| crystal | symmetry | system | method | result |
|---|---|---|---|---|
| W6Cr7 | R-3m | -1.5% (0001) biaxial strain | PET-OMat-S (machine-learned potential) | strain energy 7.393 meV per atom; average in-plane normal stress (+ tensile, − compressive) -5.748 GPa |
| CdI2-type tin(IV) selenide | - | ε_[0001] = -1.5%, uniaxial | PBE+D3(BJ) | strain energy 0.539 meV per atom; uniaxial tensile stress (negative in compression) -0.418 GPa |
| 3C-silicon carbide | - | +1% (001) biaxial strain | MACE-MPA-0 (machine-learned potential) | strain energy 2.294 meV per atom; average in-plane normal stress (+ tensile, − compressive) 3.452 GPa |
| InGa2AlO6 | R3 | ε_[1-100] = +0.5%, uniaxial | GGA-PBEsol | strain energy 0.178 meV per atom; uniaxial tensile stress (negative in compression) 1.275 GPa |
| wurtzite cadmium(II) sulfide | P63mc | +2% biaxial (10-10) strain at constant perpendicular cell length | GGA-PBEsol | strain energy 7.128 meV per atom; average in-plane normal stress (+ tensile, − compressive) 2.516 GPa |
| ScZnInO4 | R3m | +1.5% biaxial strain in the (0001) plane, other dimensions held | GGA-PBEsol | strain energy 6.374 meV per atom; average in-plane normal stress (+ tensile, − compressive) 5.592 GPa |
| W2MoO9 | Cmmm | +1.2% (001) biaxial strain | GGA-PBE | strain energy 5.487 meV per atom; average in-plane normal stress (+ tensile, − compressive) 5.020 GPa |
| α-quartz silicon dioxide | P3221 | +1% (0001) biaxial strain | PBEsol+D3(BJ)-ATM | strain energy 0.655 meV per atom; average in-plane normal stress (+ tensile, − compressive) 0.829 GPa |
| InGaAlN3 | Cc | ε_[010] = -0.8%, uniaxial | GGA-PBE | strain energy 0.608 meV per atom; uniaxial tensile stress (negative in compression) -1.879 GPa |
| cadmium(II) chloride | R-3m | ε_[1-100] = +1.5%, uniaxial | PBE+D3(BJ) | strain energy 0.611 meV per atom; uniaxial tensile stress (negative in compression) 0.633 GPa |
| Cd4Zn4STe7 | Cm | -2% (100) biaxial strain | Stillinger-Weber (force field) | strain energy 6.334 meV per atom; average in-plane normal stress (+ tensile, − compressive) -1.703 GPa |
| GeSiO4 | Cmmm | ε_[001] = -1.2%, uniaxial | GGA-PBEsol | strain energy 2.039 meV per atom; uniaxial tensile stress (negative in compression) -6.266 GPa |